DFT results

HCdOF (space group Pnma) | SevenNet-l3i5 (machine-learned potential) (remark: without LO-TO splitting) | highest optical phonon frequency at Γ 3469 cm⁻¹